First-principles data

Within LAK with a full core hole on r²SCAN geometries, an O atom (neighbours Zn at 2.00 Å (which has 4 O), Zn at 2.03 Å (4 O), In at 2.18 Å (6 O), In at 2.40 Å (6 O)) in a-InGaZnO (In:Ga:Zn = 5:1:6) (melt-quench model no. 6, without defects, 1 eV smearing, energy calibration from the experimental ZnO peak position) (remark: such values missed their lab check; a learned potential made the glass) is found to have an O K-edge XANES onset energy at σ = 0.25 Mb of 531.58 eV, a normalized first moment of the O K-edge XAS spectrum over 528–548 eV of 538.01 eV, a photon energy of the 1st of 3 absorption maxima at the oxygen K edge of 533.4 eV, an O K-edge absorption peak energy (2nd of 3 peaks) of 537.3 eV and an O K-edge XAS peak energy E<sub>peak</sub> (3rd of 3) of 545.3 eV.
Within LAK with a full core hole on r²SCAN geometries, an O atom (neighbours Ga at 1.83 Å (which has 4 O), Ga at 1.87 Å (5 O), Ga at 2.26 Å (6 O)) in a-InGaZnO (In:Ga:Zn = 1:4:1) (melt-quench model no. 8, without defects, 1 eV smearing, energy calibration from the experimental ZnO peak position) (remark: such values missed their lab check; a learned potential made the glass) is found to have an O K-edge XANES onset energy at σ = 0.25 Mb of 532.04 eV, a normalized first moment of the O K-edge XAS spectrum over 528–548 eV of 538.39 eV, a photon energy of the 1st of 3 absorption maxima at the oxygen K edge of 534.9 eV, an O K-edge absorption peak energy (2nd of 3 peaks) of 540.0 eV and an O K-edge XAS peak energy E<sub>peak</sub> (3rd of 3) of 545.5 eV.
An O atom (neighbours Ga at 1.84 Å (which has 5 O), Ga at 1.87 Å (4 O), Ga at 1.97 Å (6 O)) in amorphous In-Ga oxide (In:Ga = 1:5) (defect-free, quenched sample 8, 1 eV broadening, energy scale calibrated to ZnO's measured peak) was studied in LAK with a full core hole on r²SCAN geometries (remark: such values missed their lab check; a learned potential made the glass), where its O K-edge XANES onset energy at σ = 0.25 Mb equals 533.07 eV, its normalized first moment of the O K-edge XAS spectrum over 528–548 eV equals 538.88 eV, its photon energy of the 1st of 2 absorption maxima at the oxygen K edge equals 535.0 eV and its O K-edge absorption peak energy (2nd of 2 peaks) equals 538.3 eV.
An O atom (neighbours Ga at 1.86 Å (which has 4 O), Zn at 2.02 Å (3 O), Zn at 2.03 Å (5 O), Zn at 2.15 Å (4 O); 2.67 Å from the defect) at an O vacancy (charge 0; the missing O was bonded to 1 Ga and 3 Zn; nearest metals Zn at 1.5 Å, Ga at 1.7 Å, Zn at 2.2 Å, Zn at 2.2 Å and Zn at 3.3 Å) in amorphous Ga-Zn oxide (Ga:Zn = 1:2) (1 eV broadening, energy scale calibrated to ZnO's measured peak) was studied in LAK with a full core hole on r²SCAN geometries (remark: such values missed their lab check; a learned potential made the glass), where its O K-edge XANES onset energy at σ = 0.25 Mb equals 531.70 eV, its normalized first moment of the O K-edge XAS spectrum over 528–548 eV equals 538.59 eV, its photon energy of the 1st of 2 absorption maxima at the oxygen K edge equals 535.5 eV and its O K-edge absorption peak energy (2nd of 2 peaks) equals 537.8 eV.
The mean spectrum of 8 random O atoms in amorphous Ga-Zn-O with Ga:Zn = 1:1 (melt-quench model no. 1, without defects, 1 eV smearing, energy calibration from the experimental ZnO peak position) was studied in r²SCAN with half a core hole (remark: such values missed their lab check; a learned potential made the glass), where its O K-edge XANES onset energy at σ = 0.25 Mb equals 532.32 eV, its normalized first moment of the O K-edge XAS spectrum over 528–548 eV equals 539.08 eV and its E<sub>peak</sub> of the O K-edge absorption (single peak) equals 535.2 eV.
An O atom (neighbours Ga at 1.94 Å (which has 5 O), In at 2.10 Å (6 O), Ga at 2.13 Å (6 O), In at 2.14 Å (5 O)) in amorphous In-Ga-O with In:Ga = 1:2 (defect-free quenched model 1 in its rearranged, lower-energy state, convolved with a 1 eV broadening function, energy axis calibrated on the observed ZnO peak) was studied in LAK with a full core hole on r²SCAN geometries (remark: such values missed their lab check; a learned potential made the glass), where its O K-edge XANES onset energy at σ = 0.25 Mb equals 531.73 eV, its normalized first moment of the O K-edge XAS spectrum over 528–548 eV equals 538.64 eV, its photon energy of the 1st of 2 absorption maxima at the oxygen K edge equals 533.3 eV and its O K-edge absorption peak energy (2nd of 2 peaks) equals 538.7 eV.
Within LAK with a full core hole on r²SCAN geometries, an O atom (neighbours Zn at 1.95 Å (which has 4 O), Zn at 1.96 Å (4 O), In at 2.09 Å (5 O), Zn at 2.14 Å (4 O)) in amorphous In-Zn-O with In:Zn = 1:2 (melt-quench model no. 7, without defects, 1 eV smearing, energy calibration from the experimental ZnO peak position) (remark: such values missed their lab check; a learned potential made the glass) is found to have an O K-edge XANES onset energy at σ = 0.25 Mb of 531.83 eV, a normalized first moment of the O K-edge XAS spectrum over 528–548 eV of 538.39 eV, a photon energy of the 1st of 3 absorption maxima at the oxygen K edge of 533.9 eV, an O K-edge absorption peak energy (2nd of 3 peaks) of 535.2 eV and an O K-edge XAS peak energy E<sub>peak</sub> (3rd of 3) of 538.6 eV.
An O atom (neighbours Zn at 1.90 Å (which has 4 O), Zn at 1.93 Å (4 O), Zn at 1.95 Å (4 O), Zn at 1.97 Å (4 O)) in amorphous In-Zn oxide (In:Zn = 1:5) (defect-free, quenched sample 5, 1 eV broadening, energy scale calibrated to ZnO's measured peak) was studied in r²SCAN with a full core hole (remark: such values missed their lab check; a learned potential made the glass), where its O K-edge XANES onset energy at σ = 0.25 Mb equals 532.39 eV, its normalized first moment of the O K-edge XAS spectrum over 528–548 eV equals 539.19 eV, its photon energy of the 1st of 3 absorption maxima at the oxygen K edge equals 537.1 eV, its O K-edge absorption peak energy (2nd of 3 peaks) equals 543.8 eV and its O K-edge XAS peak energy E<sub>peak</sub> (3rd of 3) equals 547.0 eV.
Within r²SCAN with a full core hole, an O atom (neighbours Zn at 2.01 Å (which has 5 O), In at 2.10 Å (6 O), In at 2.18 Å (6 O), In at 2.23 Å (6 O)) in amorphous In-Zn oxide (In:Zn = 2:1) (defect-free, quenched sample 4, 1 eV broadening, energy scale calibrated to ZnO's measured peak) (remark: such values missed their lab check; a learned potential made the glass) is found to have an O K-edge XANES onset energy at σ = 0.25 Mb of 531.76 eV, a normalized first moment of the O K-edge XAS spectrum over 528–548 eV of 538.25 eV, a photon energy of the 1st of 2 absorption maxima at the oxygen K edge of 534.3 eV and an O K-edge absorption peak energy (2nd of 2 peaks) of 537.5 eV.
Within LAK with a full core hole on r²SCAN geometries, an O atom (neighbours Ga at 1.77 Å (which has 4 O), Ga at 1.79 Å (4 O); 2.46 Å from the defect) at an O vacancy (charge 0; the missing O was bonded to 1 In, 2 Ga and 1 Zn; nearest metals Ga at 1.6 Å, In at 2.1 Å, Ga at 2.2 Å, Zn at 2.5 Å and Ga at 2.9 Å) in amorphous InGaZnO<sub>4</sub> with a low mass density of 4.75 g cm⁻³ (broadened by 1 eV, energy scale aligned to the experimental peak of ZnO) (remark: such values missed their lab check; a learned potential made the glass) is found to have an O K-edge XANES onset energy at σ = 0.25 Mb of 531.18 eV, a normalized first moment of the O K-edge XAS spectrum over 528–548 eV of 538.42 eV, a photon energy of the 1st of 4 absorption maxima at the oxygen K edge of 534.9 eV, an O K-edge absorption peak energy (2nd of 4 peaks) of 539.1 eV, an O K-edge XAS peak energy E<sub>peak</sub> (3rd of 4) of 541.9 eV and a position of the 4th of 4 absorption peaks at the O K edge of 544.9 eV.
An O atom (neighbours Ga at 1.83 Å (which has 4 O), Ga at 1.95 Å (6 O), Zn at 1.98 Å (5 O)) in a-InGaZnO (In:Ga:Zn = 1:2:1) (melt-quench model no. 8, without defects, 1 eV smearing, energy calibration from the experimental ZnO peak position) was studied in r²SCAN with half a core hole (remark: such values missed their lab check; a learned potential made the glass), where its O K-edge XANES onset energy at σ = 0.25 Mb equals 531.85 eV, its normalized first moment of the O K-edge XAS spectrum over 528–548 eV equals 539.31 eV, its photon energy of the 1st of 3 absorption maxima at the oxygen K edge equals 535.1 eV, its O K-edge absorption peak energy (2nd of 3 peaks) equals 541.0 eV and its O K-edge XAS peak energy E<sub>peak</sub> (3rd of 3) equals 547.0 eV.
An O atom (neighbours Ga at 1.88 Å (which has 4 O), Ga at 1.90 Å (4 O), Ga at 1.92 Å (5 O)) in amorphous Ga-Zn oxide (Ga:Zn = 2:1) (defect-free, quenched sample 6, 1 eV broadening, energy scale calibrated to ZnO's measured peak) was studied in LAK with a full core hole on r²SCAN geometries (remark: such values missed their lab check; a learned potential made the glass), where its O K-edge XANES onset energy at σ = 0.25 Mb equals 532.91 eV, its normalized first moment of the O K-edge XAS spectrum over 528–548 eV equals 538.66 eV, its photon energy of the 1st of 2 absorption maxima at the oxygen K edge equals 534.9 eV and its O K-edge absorption peak energy (2nd of 2 peaks) equals 539.1 eV.